Computed values

Compound & Symmetry & System & Method & Compression modulus [GPa] & expt. \\
\hline
AuPtAl$_{4}$ & Cccm, orthorhombic & - & PET-OMat-S (machine-learned potential) & 116 & - \\
hexagonal close-packed aluminum & - & initial structure: hcp & SevenNet-l3i5 (machine-learned potential) & 74 & Al (Fm-3m): bulk modulus = 75.2 GPa \\
In$_{2}$Ga$_{2}$AsSb$_{3}$ & Cm, monoclinic & - & PET-OMat-S+D3(BJ) (machine-learned potential) & 48 & - \\
IrNi & P4/mmm, tetragonal & - & PET-OMat-S (machine-learned potential) & 266 & - \\
GaIn$_{6}$As$_{5}$Sb$_{2}$ & R3m, rhombohedral & - & PET-MAD-S 1.6 (machine-learned potential) & 52 & - \\
W$_{2}$SeTe$_{3}$ & P$\bar{6}$m2, hexagonal & ordered P3m1 structure with 15% unlike-atom pairs & PBE+D3(BJ) & 51 & - \\
NaTlSb$_{2}$Se$_{4}$ & C2/m, monoclinic & - & PET-OMAD-S (machine-learned potential) & 38 & - \\
Al$_{7}$As$_{3}$Sb$_{4}$ & Cm, monoclinic & - & PET-OMAD-S (machine-learned potential) & 56 & - \\
Sn$_{5}$Ge$_{3}$C$_{2}$ & Cm, monoclinic & - & PET-MAD-S 1.6 (machine-learned potential) & 65 & - \\
PdAg3 & P-6m2 & - & LDA & 158 & - \\
Ti$_{2}$W$_{2}$AlC$_{3}$ & P3m1, trigonal & - & PET-OMat-S (machine-learned potential) & 209 & - \\
HfSnSi$_{2}$O$_{8}$ & I$\bar{4}$m2, tetragonal & - & PBE & 198 & - \\
ZrTaSi$_{2}$ & Pmc2$_{1}$, orthorhombic & - & PET-OMat-S (machine-learned potential) & 167 & - \\
InScN2 & P3m1 & - & PET-MAD-S 1.6 (machine-learned potential) & 133 & - \\
ZnSnSSe & P4/mmm & - & PET-MAD-S 1.6 (machine-learned potential) & 64 & - \\
HfSSe & P3m1, trigonal & - & rev-vdW-DF2 & 36 & - \\